Calculated properties

| Formula | Symmetry | System | Functional | Remark | Electron affinity [eV] |
|---|---|---|---|---|---|
| Mg2Cd2S3Te | P3m1 | (11-20) face, 6.3 Å film | r2SCAN | - | 3.34 |
| Ta4SiSe8 | F-43m | (001) face, 10.3 Å film | rVV10 | - | 4.35 |
| Mg2Cd3S4Te | R3m | (11-20) surface, 8.3 Å film | LDA | - | 4.38 |
| Cd3Hg2S3Se2 | C2 | (100) face, 4.7 Å film | PBEsol | - | 3.87 |
| GaMoO4F | P4/nmm | (100) face, 13.6 Å film | r2SCAN | - | 4.90 |
| PbSnSSe | Cm | (010) face, 6.3 Å film | r2SCAN | - | 3.89 |
| InAl4N5 | I-4 | (100) face, 14.2 Å film | r²SCAN+SOC | - | 4.75 |
| InAl2PSb2 | P3m1 | (11-20) surface, 4.3 Å film | r2SCAN | - | 3.61 |
| Rb2MgHF3 | Immm | (100) surface, 8.1 Å film | PBEsol | - | 0.69 |
| V2Pt3S3Se7 | Cm | freestanding sheet, 2 layers | r²SCAN+D3(BJ) | doubtful | 5.13 |
| magnesium tungstate | C2/c | freestanding sheet, 2 layers | HSE06+D3 | - | 3.92 |
| V2CdCl6 | C2/m | freestanding sheet, 1 layer | r²SCAN+rVV10 | not the ground state | 3.10 |